Calculated properties

According to r²SCAN, K5IrO6 [C2/m] has a theoretical band-gap energy of 0.20 eV. At the r²SCAN level, G-phase Sc6Co16Si7 shows a theoretical band-gap energy of 0.00 eV. At the r²SCAN level, Ag4Cl2F3 [C2/c] shows a theoretical band-gap energy of 0.00 eV. According to HSE, TlZnCrCl6 [P312] has a theoretical band-gap energy of 3.35 eV.